Computed values

DFT-PBE gives hafnium(IV) carbide [Fm-3m, #225] (at the lattice parameters of TiC) a D(E) averaged from about 0.2 eV below to about 0.2 eV above EF of 0.123 states/eV per atom.
DFT-r2SCAN predicts that Pb5C3Ge2 [P3m1, #156] has a D(E) averaged from about 0.2 eV below to about 0.2 eV above EF of 0.259 states/eV per atom.
DFT-PBEsol gives Sc3BN4 [R-3m, #166] a D(E) averaged from about 0.2 eV below to about 0.2 eV above EF of 0.018 states/eV per atom.
revPBE+SOC predicts that B2 CoGa [Pm-3m, #221] (uniaxial [111] strain of +1.6%, laterally clamped) has a D(E) averaged from about 0.2 eV below to about 0.2 eV above EF of 0.619 states/eV per atom and a Fermi-surface average of vF of 2.486 10⁵ m/s.
DFT-PBEsol gives Pb2CuHgO4 [P4/mmm] a D(E) averaged from about 0.2 eV below to about 0.2 eV above EF of 0.105 states/eV per atom.
DFT-PBE predicts that CuGaOS [P3m1] has a D(E) averaged from about 0.2 eV below to about 0.2 eV above EF of 0.344 states/eV per atom.
DFT-PBE predicts that Ti2NbMo3 [Cmmm, #65] (under biaxial strain of -2.4% in the (001) plane) has a D(E) averaged from about 0.2 eV below to about 0.2 eV above EF of 1.151 states/eV per atom.
rev-vdW-DF2 gives PtSi [P213] a D(E) averaged from about 0.2 eV below to about 0.2 eV above EF of 0.227 states/eV per atom.
DFT (LDA) gives Ba3Si [P63/mcm] a D(E) averaged from about 0.2 eV below to about 0.2 eV above EF of 1.561 states/eV per atom.
rev-vdW-DF2 gives SnReS2Te2 [P3m1, #156] a D(E) averaged from about 0.2 eV below to about 0.2 eV above EF of 0.751 states/eV per atom.
LAK predicts that WHfO4 [Cmmm, #65] ((001)-plane biaxial strain: +2.4%, cell clamped out of plane) has a D(E) averaged from about 0.2 eV below to about 0.2 eV above EF of 0.750 states/eV per atom.
DFT-PBEsol predicts that ZrNb2CN2 [P3m1, #156] has a D(E) averaged from about 0.2 eV below to about 0.2 eV above EF of 0.406 states/eV per atom, a modulus of rigidity (Hill average) of 169.9 GPa, a VRH-averaged elastic modulus E of 429.1 GPa, a c11 of 514.7 GPa, a c12 of 167.9 GPa and a c13 of 220.6 GPa.
DFT-r2SCAN predicts that LiCd [Fd-3m] (on the lattice of LiAl) has a D(E) averaged from about 0.2 eV below to about 0.2 eV above EF of 0.281 states/eV per atom and a Fermi-surface average of vF of 11.62 10⁵ m/s.
DFT-PBE predicts that SiSn [P3m1, #156] (at 4 gigapascals) has a D(E) averaged from about 0.2 eV below to about 0.2 eV above EF of 0.146 states/eV per atom.
DFT-r2SCAN predicts that Mg2Bi [Fm-3m, #225] has a D(E) averaged from about 0.2 eV below to about 0.2 eV above EF of 0.683 states/eV per atom and a Fermi-surface average of vF of 7.262 10⁵ m/s.
WC predicts that A15 trivanadium silicide has a D(E) averaged from about 0.2 eV below to about 0.2 eV above EF of 1.478 states/eV per atom.
DFT-r2SCAN gives Na [Im-3m] a D(E) averaged from about 0.2 eV below to about 0.2 eV above EF of 0.453 states/eV per atom, a Fermi-surface average of vF of 11.00 10⁵ m/s, an orientationally averaged unscreened plasma frequency of 6.038 eV and a ρ × λ (directional average) of 14.53 10⁻¹⁶ Ω m². Measurements on it find a plasma energy of 5.71 eV (bcc, optical).
PBE+D3(BJ) gives WC-type molybdenum mononitride a D(E) averaged from about 0.2 eV below to about 0.2 eV above EF of 0.541 states/eV per atom, a Fermi-surface average of vF of 6.342 10⁵ m/s and an E − E(P63mc) of 102.8 meV atom⁻¹.
WC gives PtTi [Pm-3m] (on the lattice of NiTi) a D(E) averaged from about 0.2 eV below to about 0.2 eV above EF of 1.249 states/eV per atom and a Fermi-surface average of vF of 4.573 10⁵ m/s.
PBE+SOC predicts that TaCuAl2 [I4/mmm, #139] (at the lattice parameters of TaTiAl2) has a D(E) averaged from about 0.2 eV below to about 0.2 eV above EF of 1.174 states/eV per atom and a Fermi-surface average of vF of 2.445 10⁵ m/s.
DFT-r2SCAN predicts that CsCl-type IrAl (-3% [111] uniaxial strain) (remark: doubtful) has a D(E) averaged from about 0.2 eV below to about 0.2 eV above EF of 0.204 states/eV per atom.
DFT-PBE predicts that alpha-manganese monotelluride (under biaxial strain of -3% in the (0001) plane) (remark: doubtful) has a D(E) averaged from about 0.2 eV below to about 0.2 eV above EF of 0.188 states/eV per atom and an E_strained − E_unstrained of 10.87 meV atom⁻¹.
DFT-PBEsol gives tantalum(III) nitride [P63/mmc, #194] a D(E) averaged from about 0.2 eV below to about 0.2 eV above EF of 0.260 states/eV per atom and a Fermi-surface average of vF of 4.804 10⁵ m/s.
DFT-PBEsol predicts that IrMoO5 [Amm2, #38] (under biaxial strain of +1.6% in the (001) plane) has a D(E) averaged from about 0.2 eV below to about 0.2 eV above EF of 0.292 states/eV per atom, an E_strained − E_unstrained of 10.63 meV atom⁻¹ and an average in-plane normal stress (+ tensile, − compressive) of 8.303 GPa.